Simulation summary

formula  space group  system  theory  remark  result
bare RuAl(110)  -  Cl atom (in Cl4Ta; bonded to Ta; one of 2 alike) of reacted TaCl5 (split into Cl4Ta (on Al and Ru) and Cl (on Al and Ru)), coverage 1.00 per nm²  RPBE ΔSCF on r2SCAN+rVV10 geometries  its lab check passed, but had no case like this; other products may be lower  chlorine 2p3/2 electron binding energy below the Fermi level after calibration against a single experimental peak 198.64 eV
4-atom rhodium cluster on the α-cristobalite SiO2(101) surface functionalized with 4.9 Si-CH3 groups/nm²  -  most stable configuration found, no reaction with the surface  r2SCAN+rVV10  this method missed its lab check; rests on an intact structure that is metastable against reacting with the surface  E_f/atom, referenced to the bulk metal 2.99 eV; Eb/n relative to isolated gas-phase atoms (positive = bound) 2.80 eV; splitting energy into 2-atom + 2-atom adsorbed clusters 3.54 eV
the gas-phase dissociation CHFI → CHI + F  -  -  PBE0-D3(BJ)//ωB97X-D3(BJ)  not checked against measurements; a ground state's spin is unsure  bond strength (BDE, 0 K) 5.02 eV
O vacancy near the interface between monoclinic HfO2(001) and amorphous SiO2, HfO2 on top  -  2-coordinated site (all Si) in amorphous SiO2, 4.6 Å away from interface 2  hybrid DFT (HSE06)  one site in one model; not converged with the cell's size; this method missed its lab check  effective U for charge state +1 -1.08 eV
cubic In2O3  -  Ga substituting for In, 8a site, CN = 6 (O), d_avg = 2.18 Å  DD-RSH-CAM  this charge state isn't settled  Ga–O nearest-neighbour bond length for charge +2 1.86 Å; Ga off-site displacement, q = +2 0.33 Å; Ga–O nearest-neighbour bond length for charge 0 2.05 Å; Ga off-site displacement, q = 0 0.00 Å
Ni_i in amorphous CaMgSi2O6  -  net charge +1, mean of the cells  DFT (r2SCAN)  not checked against measurements; a learned potential made the glass  diffusion barrier for 10 Å of travel starting at the global-minimum site 1.33 eV
α-Al2O3  No. 167  Nb substituting for Al, minimum-energy configuration at every charge state  DD-r2SCAN  the supercell may bias an open shell's anisotropy; not checked against measurements  minimum principal component of the elastic dipole tensor, charge state +1, Fermi level at the valence band maximum (positive for expansion) 12.5 eV; middle principal elastic dipole moment at charge +1, Fermi level at VBM (sign convention: positive expands the crystal) 15.2 eV; largest eigenvalue of the defect force-dipole tensor at charge +1, with the Fermi level at the valence band edge (positive when the defect expands the lattice) 19.9 eV
amorphous In-Ga-Zn oxide (In:Ga:Zn = 1:1:2)  -  In atom (bonded to 5 O; 2.89 Å from the defect) at interstitial H (charge -1; as H on metal; nearest metals In at 1.8 Å, In at 2.0 Å, In at 2.9 Å, Zn at 3.0 Å and Zn at 3.0 Å)  DFT (r2SCAN)  such values missed their lab check, which had only other elements; a learned potential made the glass; usually not the lowest form at this charge; includes a lasting rearrangement of the glass  ¹¹⁵In C_Q -138 MHz; electric-field-gradient (EFG) asymmetry η 0.74
β-phase ZrF4(-111)  -  ligand transfer F* + Si(CH3)4 → CH3* + SiF(CH3)3, which hands CH3 to a top Zr atom (originally bonded to 6 F), in-plane supercell area: 1.80 nm2  r2SCAN+rVV10  -  qTS(Zr) of the reacting atom (Bader) 2.81 e; qTS(F) of the reacting atom (Bader) -0.80 e; qTS(Si) of the reacting atom (Bader) 2.90 e; qTS(C) of the reacting atom (Bader) -0.60 e
uncovered (0001) face of ruthenium  -  surface Ru atom (bonded to H and 9 Ru, and to Si of the adsorbate; 0.1 Å above the adsorbate-free surface's top heavy atom; one of 3 alike) beside reacted SiH3(NMe2) (split into C2H6NSi (on Ru) and 3 × H (on Ru)), adsorbate coverage of 0.99 per nm²  r2SCAN+rVV10  other products may be lower  bonded Ru–H distance 1.80 Å; shortest Ru–Ru bond length 2.62 Å; maximum Ru–Ru bond length 2.83 Å; Ru–Si(ads) bond length 2.35 Å
GaSb  -  Al substituting for Ga, uncharged defects, concentration 1×10^20 cm^-3  r2SCAN + T-matrix and Boltzmann transport  this method missed its lab check  lattice thermal conductivity κL at 200 K 50.1 W/mK; lattice thermal conductivity κL at 400 K 23.5 W/mK; lattice thermal conductivity κL at 600 K 14.5 W/mK
rutile TiO2  P42/mnm  Fe on Ti's site, charge +1, spin 3/2, about C2v symmetry  PBEsol on HSE06 geometries  this charge is never the stable one; the ground state is unsure  integrated spin density summed over all Fe sites 2.23 electrons; integrated spin density summed over all O sites 0.74 electrons; integrated spin density summed over all Ti sites 0.03 electrons